Simulation summary

Sc$_{2}$Al (space group P6$_{3}$/mmc, #194) / r2SCAN meta-GGA / log moment slope with log volume 0.77 / hydrostatic bulk modulus 73.2 GPa
BaNi2(AsO4)2 (space group R-3) / r2SCAN+U / mean electron mass 0.44 electron masses
SrCuSbSe3 (space group P21/m) / r2SCAN+SOC / valence spin splitting 0.00 meV / valence spin splitting coefficient α 0.00 eV Å / conduction spin splitting 0.00 meV / conduction spin splitting coefficient α 0.00 eV Å
Na$_{2}$HgPuO$_{6}$ (space group Pnnm, #58) / r2SCAN meta-GGA / net moment 0.20 μB per atom
RbAuI$_{2}$Br$_{2}$ (space group P2$_{1}$/c, #14) / r2SCAN+rVV10 shifted to the HSE06 gap / refractive index at 589 nm (along b) 2.37 / refractive index at 589 nm (at 4° from c) 1.75 / refractive index at 589 nm (nearly perpendicular to the bc plane) 3.63
SrMoO4 (space group P21/c) / r2SCAN meta-GGA / elastic constant (C46) -6.9 GPa
RbGdBeS3 (space group Cmcm) / r2SCAN+rVV10 / nearest neighbours (Be–S) 2.08 Å / nearest neighbours (Gd–S) 2.72 Å / nearest neighbours (Rb–S) 3.35 Å
CsAcSnS$_{4}$ (space group P2$_{1}$/m, #11) / r2SCAN+rVV10 / electron density of states mass 1.1 m_e / effective density of conduction states at 300 K 2.7e+19 per cm³ / distance to the next conduction band 0.09 eV / hole mass 0.79 m_e / hole density of states mass 2.1 m_e / effective density of valence states at 300 K 7.8e+19 per cm³
LaHf2Ir2 (space group I4/mmm) / r2SCAN meta-GGA / interband ε2 (0.5 eV) 53 / interband ε2 (0.75 eV) 28 / interband ε2 (1 eV) 23 / interband ε2 (1.25 eV) 22 / interband ε2 (1.5 eV) 23 / interband ε2 (2 eV) 22
ZrIr$_{7}$ (space group Fm$\bar{3}$m, #225) / r2SCAN meta-GGA / mean Bader charge (Zr) 1.84 e / mean Bader charge (Ir) -0.26 e
WPd$_{4}$Cu (space group Pmmm, #47) / r2SCAN meta-GGA / resistivity times mean free path along worst axis 16.4 ×10⁻¹⁶ Ω m²
ZnNiTiO4 (space group Imma) / r2SCAN+U / quadrupole coupling size (Ni) 13.5 MHz / highest NQR line (Ni) 6.78 MHz / field gradient Vzz (Ti) -4.54 ×10²¹ V/m² / field gradient's asymmetry (Ti) 0.51 / quadrupole coupling size (Ti) 27.1 MHz / highest NQR line (Ti) 5.66 MHz
La4PNTe2 (space group P2/m) / HSE06 hybrid DFT / calculated band gap with spin-orbit coupling 0.00 eV
LaPd4Au (space group Cmmm) / r2SCAN meta-GGA / volume 18.9 Å³ per atom
BaRuSb$_{2}$ (space group Cmcm, #63) / r2SCAN+rVV10 / nearest neighbours (Ru–Sb) 2.54 Å / nearest neighbours (Ba–Sb) 3.57 Å
ScNbCo$_{2}$ (space group P4/mmm, #123) / r2SCAN meta-GGA / electrons per atom (filled shells, Sc 3d) 1.9 / band centre from the Fermi level (filled shells, Sc 3d) -1.93 eV / electrons per atom (filled shells, Nb 4d) 4.4 / band centre from the Fermi level (filled shells, Nb 4d) -2.60 eV / electrons per atom (filled shells, Co 3d) 7.8 / band centre from the Fermi level (filled shells, Co 3d) -2.34 eV
SrCuIn (space group C2/m, #12) / r2SCAN meta-GGA / elastic constant (C44) 24.9 GPa / elastic constant (C55) 12.1 GPa / elastic constant (C66) 30.9 GPa / elastic constant (C15) 8.6 GPa / elastic constant (C25) 10.4 GPa / elastic constant (C35) -8.6 GPa
LaCoIr2Al4 (space group R-3m) / r2SCAN meta-GGA / states at Fermi level with spin-orbit coupling 0.38 per eV per atom / cohesive energy with spin-orbit coupling 5.24 eV/atom
Pb$_{2}$ZnFeO$_{6}$ (space group R3, #146) / r2SCAN+U / elastic constant (C11) 252 GPa / elastic constant (C12) 129 GPa / elastic constant (C13) 81.2 GPa / elastic constant (C33) 154 GPa / elastic constant (C44) 41.1 GPa / elastic constant (C14) 11.1 GPa
BaYbSi4N7 (space group P63mc) / r2SCAN meta-GGA / electrons per atom (filled shells, Ba 5p) 5.9 / band centre from the valence band top (filled shells, Ba 5p) -11.34 eV / electrons per atom (filled shells, Yb 5d) 1.4 / band centre from the valence band top (filled shells, Yb 5d) -3.28 eV / electrons per atom (filled shells, Yb 4f) 13.1 / band centre from the valence band top (filled shells, Yb 4f) -1.67 eV
KAlAs2O7 (space group P-1) / r2SCAN shifted to the HSE06 gap / onset of direct absorption at 1 per μm 5.97 eV / calculated onset above band gap 0.52 eV / onset of direct absorption at 10 per μm 6.63 eV / direct absorption at 589 nm 0.00 per μm / efficiency of an ideal solar cell 0.5 μm thick by direct absorption 0.0 %
Zr$_{2}$CuSi$_{2}$ (space group C2/m, #12) / r2SCAN meta-GGA / elastic constant (C46) 1.0 GPa
RuPtAl$_{2}$ (space group Fm$\bar{3}$m, #225) / r2SCAN meta-GGA / volume 13.6 Å³ per atom
K$_{3}$Nb(O$_{2}$)$_{4}$ (space group I$\bar{4}$2m, #121) / r2SCAN meta-GGA / hole mass (in the ab plane) 4.1 m_e / hole mass (along c) 14 m_e
Na$_{3}$Np$_{2}$PuSe$_{6}$ (space group C2/m, #12) / r2SCAN+rVV10 / effective density of valence states at 300 K 1.1e+20 per cm³ / distance to the next valence band of its spin 0.00 eV / distance to the valence top of the other spin 1.63 eV
KLaCdCl$_{6}$ (space group P$\bar{3}$1c, #163) / r2SCAN+rVV10 shifted to the HSE06 gap / onset of direct absorption at 1 per μm 5.84 eV / calculated onset above band gap 0.04 eV / onset of direct absorption at 10 per μm 6.08 eV / direct absorption at 589 nm 0.00 per μm / efficiency of an ideal solar cell 0.5 μm thick by direct absorption 0.0 %
CrVWO6 (space group P-31c) / r2SCAN+U / energy of formation -2.30 eV per atom
C$_{2}$H$_{5}$CdN$_{3}$O$_{5}$S (space group P$\bar{1}$, #2) / r2SCAN+rVV10 / elastic constant (C45) -6.6 GPa / elastic constant (C46) -2.1 GPa / elastic constant (C56) -3.2 GPa
PtI$_{3}$ (space group C2/c, #15) / r2SCAN+rVV10 / nearest neighbours (Pt–I) 2.63 Å
NaCdMnCl5 (space group C2/c) / HSE06 hybrid DFT / calculated band gap 4.64 eV
BaPd$_{6}$Au$_{6}$ (space group Immm, #71) / r2SCAN meta-GGA / states at the Fermi level 0.47 per eV per atom
MnFeAl12 (space group Amm2) / r2SCAN meta-GGA / states at the Fermi level per eV per atom of its element (Mn 3d) 0.57 / states at the Fermi level per eV per atom of its element (Fe 3d) 0.49 / states at the Fermi level per eV per atom of its element (Al 3p) 0.13